- GdMg2Ni9 [R-3m]: r²SCAN nearest neighbours (Ni–Ni) 2.38 Å, nearest neighbours (Gd–Ni) 2.78 Å, nearest neighbours (Mg–Ni) 2.78 Å
- NaLiPo [No. 62]: r2SCAN+rVV10 energy above hull 0.0 meV/atom, cohesive energy 2.72 eV/atom, density 5.06 g/cm³, formation energy with spin-orbit coupling -0.915 eV/atom
- FeAl2S4 [I-4]: r²SCAN hole mass (in the ab plane) 7.6 m_e
- CdGa4As4Se [R3m]: r²SCAN elastic constant (C11) 124 GPa, elastic constant (C12) 39.0 GPa, elastic constant (C13) 33.9 GPa, elastic constant (C33) 143 GPa, elastic constant (C44) 31.9 GPa, elastic constant (C14) -10.2 GPa
- Fe₈Al₂Si [No. 12]: r²SCAN elastic constant (C11) 320 GPa, elastic constant (C12) 77.1 GPa, elastic constant (C13) 59.8 GPa, elastic constant (C22) 258 GPa, elastic constant (C23) 81.4 GPa, elastic constant (C33) 331 GPa
- CeCm₅N₆ [No. 12]: r²SCAN electrons per atom (filled shells, Cm 5f) 7.1, band centre from the Fermi level (filled shells, Cm 5f) -2.87 eV, electrons per atom (filled shells, N 2p) 4.0, band centre from the Fermi level (filled shells, N 2p) -2.99 eV
- Sr6Bi2PI3 [C2/m]: r2SCAN+rVV10 volume 38 Å³/atom
- Ca₃La₃Au₄ [No. 38]: r²SCAN mean Bader charge (Ca) 1.12 e, mean Bader charge (La) 1.32 e, mean Bader charge (Au) -1.83 e
- Cu₅Sn [No. 12]: r²SCAN states at the Fermi level 0.28 per eV per atom
- Y2Ir3Si5 [Ibam]: r²SCAN states at the Fermi level 0.33 per eV per atom
- Sr₂Rh₃ZnSb₄ [No. 115]: r²SCAN interband ε2 (3 eV) 6.3, interband ε2 (5 eV) 8.0
- Sr3RhTi2O9 [P-3m1]: r²SCAN elastic constant (C11) 329 GPa, elastic constant (C12) 117 GPa, elastic constant (C13) 121 GPa, elastic constant (C33) 326 GPa, elastic constant (C44) 106 GPa, elastic constant (C14) -2.6 GPa